DFT results

Task: estimate the Hartree-Fock result for Cs₃Bi₃S₃Te₂Se [Cm] (remark: doubtful: it includes the strain energy of another functional's geometry).
Answer: CsBiSTe–CsBiSSe mixing energy (R3m endmembers as reference) -5.773 meV per atom